ZnAu2SiTe4 in I-4, no. 82 / SCAN (remark: doubtful: it includes the strain energy of another functional's geometry) / heat of formation: -0.16 eV atom⁻¹
AlKRb2F6 in P-3m1, no. 164 / SevenNet-l3i5 (machine-learned potential) / B_0: 11 GPa
NbAlBa2O6 in Fm-3m, no. 225, +2% uniaxial strain along [111] / DFT-HSE06 / theoretical E_g^dir: 4.375 eV
W2CaBaO8 in I-4, no. 82 / DFT-PBEsol (remark: doubtful) / conduction-band effective mass: 2.08 m₀
ordered Al0.25Ga0.75Se in C2, no. 5 / DFT-HSE06 / theoretical VBM–CBM gap: 1.79 eV
SrN6 in Fddd, no. 70 / HSE06+BSE / lowest direct exciton binding energy: 2.158 eV / BSE refractive index at 589 nm: 1.790
Cd3ZnS3Te in Pm, -0.5% biaxial strain in the (010) plane / DFT-PBEsol / V/N: 25.3 Å^3/atom
TiRuAl2 in I-4m2 / DFT (LDA) / V/N: 13.9 Å^3/atom
Li2SnO3 in Cmmm / DFT-PBEsol / static relative permittivity: 11.7
stannite SnCdCu2Se4 in I-42m, no. 121, +4.5% uniaxial strain along [001] / PET-MAD-S 1.6 (machine-learned potential) / elastic strain energy: 5.514 meV/atom / σ (uniaxial, tension positive): 1.675 GPa
V5Pt3 in P-4m2 / PBEsol+DMFT / maximum dynamically screened moment of a d shell in the paramagnetic state: 0.459 μB / highest instantaneous on-site magnetic moment of the d electrons: 1.938 μB / quasiparticle mass enhancement: 1.410
HgPbZn3S3Te2 in Cm / DFT-HSE06 / average nearest-neighbor distance at the 4-coordinate Pb site: 2.955 Å